Calculated properties

Within GGA-PBEsol, the neutral Mo vacancy (next to 4 Mo and 4 W) in monoclinic ordered W0.5Mo0.5 in C2/m (24-atom cell, Mo-rich growth conditions) is found to have an E_form of 3.36 eV.
Within r²SCAN, a neutral H interstitial in hcp Hf in P63/mmc (36-atom cell, from the pure elements) (remark: doubtful: it includes the strain energy of another functional's geometry) is found to have an E_form of -0.45 eV.
A neutral Pb vacancy in PbGe3 in P-4m2 (32-atom cell, Ge-rich) was studied in PBE+rVV10L (remark: doubtful: it includes the strain energy of another functional's geometry), where its E_form equals 1.69 eV.
Within GGA-PBEsol, the neutral P vacancy in tetragonal ordered Ga0.5Al0.5P in P-4m2 (32-site supercell, all Δμ = 0 relative to the elemental phases) (remark: doubtful: it includes the strain energy of another functional's geometry) is found to have an E_form of 3.89 eV.